Computed values

* K2NaZrSeBrF4 (I4mm): SCAN atomic volume 21.7 Å3/atom
* Ag2TaSbO6 (C2/m, monoclinic): r²SCAN+rVV10 ρ_calc 8.62 g/cc, energy relative to competing phases 17 meV atom⁻¹, cohesion energy 5.17 eV per atom
* CoFe2In3AlO10 (R3m, rhombohedral): r²SCAN+U (remark: the magnetic order is undecided) total magnetic moment per atom 0.00 Bohr magnetons per atom
* B14Se5(1 1 1) surface (Cm, monoclinic): r²SCAN+rVV10 γ_surf 1.29 J/m^2
* MnGeSiO6 (Pmn21, orthorhombic): r²SCAN+U stabilisation energy of spiral magnetic order with respect to the lowest-energy collinear order 0.5 meV per magnetic atom, turn angle per unit length of the magnetic spiral 215 ° per nm, spin-spiral period 17 Å, spin-spiral turn angle between the closest neighbors that turn, measured from collinear alignment 60 deg
* Nb4ZnSi7 (C2, monoclinic): r²SCAN atomic volume 14.8 Å3/atom
* LaCuO3 (C2/m, monoclinic): r²SCAN+U E_f -2.29 eV per atom
* MnHfO3 (R3c): r²SCAN+U E_f -3.11 eV per atom
* BiMoS3 (P63mc): r²SCAN+rVV10 total magnetic moment per atom 0.00 Bohr magnetons per atom
* WFe4SiB2(0 0 1) surface (I4/mcm, tetragonal): r²SCAN γ_surf 2.27 J/m^2
* GaTaO2 (P21/m, monoclinic): r²SCAN total magnetic moment per atom 0.00 Bohr magnetons per atom
* YSn2TaN4 (Pbca): r²SCAN+rVV10 atomic volume 15.8 Å3/atom